First-principles data

Formula  Space group  System  Method  Computed band-gap energy [eV]  experimental value
NiPtAl2  P4/mmm  -0.8% uniaxial strain along [001]  DFT-PBEsol  0.0  -
RbK₂LaBr₆  R3  -  B1WC  6.0  -
SiC  Cmmm  applied [010]–[100] shear of +4.5%  rev-vdW-DF2  0.0  unstrained SiC (6H, P63mc): band gap = 3.02 eV
MgCdGe₂As₄  I4̄  under 1 GPa pressure  DD-r²SCANH  1.2  -
Na₂HfCl₄Br₂  I4/m  -  evGW0@r²SCAN  6.8  -
CsBaCO3F  P-6m2  -  r²SCAN+D4  4.8  -
ZrV₂Al₂  P4/mbm  -  DFT-HSE06  0.0  -
Cs2PoBr6  Fm-3m  -  HISS  3.5  -
AgAlS₂  P3m1  -1.5% equibiaxial strain in (0001)  DFT-PBEsol  1.7  unstrained AgAlS2 (chalcopyrite, I-42d): band gap = 3.13 eV
BaTa2As2O11  R-3m  +1.2% biaxial strain in the (11-20) plane  DFT-HSE06  4.4  -
Sc₃HfN₄  Cmmm  -  revTPSS  0.0  -
Li₂BaI₄  C2/m  -  evGW0@r²SCAN  6.6  -